First-principles data

[DFT-PBE] Al1 Ga1 N2 in P3m1, -2.25% uniaxial strain along [0001], other dimensions held: lowest optical phonon at the zone centre (negative if imaginary) = 183.3 cm⁻¹
[DFT-PBEsol] Na2Be3S4 in P-6m2, +2.4% biaxial strain in the (0001) plane: lowest optical phonon at the zone centre (negative if imaginary) = 72.37 cm⁻¹, mean electronic relative permittivity = 3.799, long-wavelength refractive index (mean over directions) = 1.949, birefringence (extraordinary less ordinary index) = -0.323